At the DFT (r2SCAN) level, Pd7CuSb2 (I4/mmm) shows a mean Bader charge (Pd) of -0.23 e, a mean Bader charge (Cu) of 0.30 e and a mean Bader charge (Sb) of 0.64 e.

According to r²SCAN+rVV10, FrAgCl4 (C2/c) has a mean Bader charge (Fr) of 0.89 e, a mean Bader charge (Ag) of 0.94 e and a mean Bader charge (Cl) of -0.46 e.

According to DFT (r2SCAN), Ti4Ta2Al3N3 (C2/c) has a mean Bader charge (Ti) of 1.37 e, a mean Bader charge (Ta) of 0.71 e, a mean Bader charge (Al) of -0.45 e and a mean Bader charge (N) of -1.84 e.

According to r²SCAN+U+rVV10, Cr2O2ClF (Pmm2) has a mean Bader charge (Cr) of 1.86 e, a mean Bader charge (O) of -1.22 e, a mean Bader charge (Cl) of -0.56 e and a mean Bader charge (F) of -0.72 e.

At the r²SCAN+rVV10 level, Ba2MgCl6 (P21/c) shows a mean Bader charge (Ba) of 1.62 e, a mean Bader charge (Mg) of 1.73 e and a mean Bader charge (Cl) of -0.83 e.

At the DFT (r2SCAN) level, RbNa3SnO4 (I41/a) shows a mean Bader charge (Rb) of 0.83 e, a mean Bader charge (Na) of 0.86 e, a mean Bader charge (Sn) of 2.25 e and a mean Bader charge (O) of -1.42 e.

At the DFT (r2SCAN) level, Na2MgNpSe4 (P2/m) shows a mean Bader charge (Na) of 0.86 e, a mean Bader charge (Mg) of 1.69 e, a mean Bader charge (Np) of 1.92 e and a mean Bader charge (Se) of -1.33 e.

At the DFT (r2SCAN) level, BaZn3Ga4 (P4/mmm) shows a mean Bader charge (Ba) of 1.20 e, a mean Bader charge (Zn) of -0.26 e and a mean Bader charge (Ga) of -0.11 e.

According to r²SCAN+rVV10, C4H12O3Si (P21/c) has a mean Bader charge (H) of 0.18 e, a mean Bader charge (Si) of 2.90 e, a mean Bader charge (C) of -0.37 e and a mean Bader charge (O) of -1.19 e.

According to r²SCAN+rVV10, ordered Rb0.5K0.5CoSe2 (C2) has a mean Bader charge (Rb) of 0.80 e, a mean Bader charge (K) of 0.83 e, a mean Bader charge (Co) of 0.67 e and a mean Bader charge (Se) of -0.75 e.

According to DFT (r2SCAN), LaPd9Bi2 (P4/mmm) has a mean Bader charge (La) of 1.47 e, a mean Bader charge (Pd) of -0.31 e and a mean Bader charge (Bi) of 0.66 e.

According to DFT (r2SCAN), CaLuAgS3 (C2/m) has a mean Bader charge (Ag) of 0.35 e, a mean Bader charge (Ca) of 1.56 e, a mean Bader charge (Lu) of 1.99 e and a mean Bader charge (S) of -1.30 e.

At the r²SCAN+rVV10 level, C13H13BrN2O5 (P21) shows a mean Bader charge (C) of 0.30 e, a mean Bader charge (H) of 0.13 e, a mean Bader charge (O) of -0.92 e, a mean Bader charge (N) of -0.43 e and a mean Bader charge (Br) of -0.10 e.

According to DFT (r2SCAN), KMgP (P4/nmm) has a mean Bader charge (K) of 0.75 e, a mean Bader charge (Mg) of 1.60 e and a mean Bader charge (P) of -2.35 e.

According to DFT (r2SCAN), AuScO3 (Cmmm) has a mean Bader charge (Au) of 1.20 e, a mean Bader charge (Sc) of 2.12 e and a mean Bader charge (O) of -1.11 e.

According to DFT (r2SCAN), AlMoSbO6 (P-31c) has a mean Bader charge (Al) of 2.59 e, a mean Bader charge (Mo) of 2.40 e, a mean Bader charge (Sb) of 3.04 e and a mean Bader charge (O) of -1.34 e.

At the DFT (r2SCAN) level, V5Ru3 (Cmmm) shows a mean Bader charge (V) of 0.81 e and a mean Bader charge (Ru) of -1.36 e.

At the r²SCAN+U level, Ba2FeWO6 (Immm) shows a mean Bader charge (Ba) of 1.60 e, a mean Bader charge (Fe) of 1.52 e, a mean Bader charge (W) of 3.14 e and a mean Bader charge (O) of -1.31 e.

At the DFT (r2SCAN) level, SmRu2Ge2 (I4/mmm) shows a mean Bader charge (Sm) of 1.66 e, a mean Bader charge (Ru) of -0.63 e and a mean Bader charge (Ge) of -0.20 e.

According to DFT (r2SCAN), ErRu2Si2 (I4/mmm) has a mean Bader charge (Er) of 1.74 e, a mean Bader charge (Ru) of -1.16 e and a mean Bader charge (Si) of 0.29 e.

According to DFT (r2SCAN), Zr5CuSb3 (P63/mcm) has a mean Bader charge (Zr) of 1.18 e, a mean Bader charge (Cu) of -1.19 e and a mean Bader charge (Sb) of -1.57 e.

According to DFT (r2SCAN), Ca2NCl (calcium nitride chloride) (R-3m) has a mean Bader charge (Ca) of 1.45 e, a mean Bader charge (N) of -2.03 e and a mean Bader charge (Cl) of -0.87 e.

According to r²SCAN+rVV10, Sr2Sb2Te (I4/mmm) has a mean Bader charge (Sr) of 1.41 e, a mean Bader charge (Sb) of -0.67 e and a mean Bader charge (Te) of -1.49 e.

At the DFT (r2SCAN) level, MnNi5Pt2 (Pbam) shows a mean Bader charge (Mn) of 0.88 e, a mean Bader charge (Ni) of 0.16 e and a mean Bader charge (Pt) of -0.83 e.